Simulation summary

| Formula | Symmetry | Case | Method | Remark | Formation energy per atom [eV atom⁻¹] |
|---|---|---|---|---|---|
| Bi2SnInCu2Pd2 | P3m1 | 1:1 superlattice | PET-MAD-S 1.6 (machine-learned potential) | - | -0.17 |
| WSSe | - | two-dimensional crystal | r2SCAN+D3(BJ)+SOC | doubtful: it includes the strain energy of another functional's geometry | -0.68 |